trigonal Ba2SrC6F5 (0001) surface (P3m1) / DFT-r2SCAN / surface energy σ: 0.44 J/m2
TiNiZn2 (F-43m), (110) surface, no spin / DFT-r2SCAN / surface energy σ: 1.79 J/m2
orthorhombic ThCu5Sn (111) surface (Pnma) / r²SCAN+rVV10 / surface energy σ: 1.83 J/m2
triclinic GeSb4SiO7(BO3)2 (010) surface (P1) / DFT-r2SCAN / surface energy σ: 0.33 J/m2
orthorhombic Cu2HgSiTe4 (230) surface (Pmn2_1) / DFT-r2SCAN / surface energy σ: 0.26 J/m2
PoTe (P3221), (11-20) surface / r²SCAN+rVV10 / surface energy σ: 0.32 J/m2
rhombohedral CaZrO3 (01-12) surface (R-3) / DFT-r2SCAN / surface energy σ: 1.18 J/m2
orthorhombic ZnGaAlO4 (110) surface (Imma) / DFT-r2SCAN / surface energy σ: 1.50 J/m2
trigonal Ti3Nb2C3N2 (01-11) surface (P-3m1) / DFT-r2SCAN / surface energy σ: 2.32 J/m2
monoclinic Li3NiIr5Zn (001) surface (Cm), spin-unpolarized / DFT-PBEsol / surface energy σ: 1.73 J/m2
Hf3CN (R3m), (01-18) surface / DFT-r2SCAN / surface energy σ: 2.04 J/m2
hexagonal Ti5Sn3 (0001) surface (P6_3/mcm) / DFT-r2SCAN / surface energy σ: 1.51 J/m2
orthorhombic Ba3Pt4As4 (017) surface (Immm) / DFT-r2SCAN / surface energy σ: 0.62 J/m2
hexagonal Ba2Sn (11-22) surface (P6_3/mmc) / DFT-r2SCAN (remark: perhaps lowered by a distortion) / surface energy σ: 0.47 J/m2
tetragonal CdZnGe2As4 (100) surface (I-4) / DFT-r2SCAN / surface energy σ: 0.66 J/m2
orthorhombic Sc5As4Te (001) surface (Immm) / DFT-r2SCAN / surface energy σ: 0.73 J/m2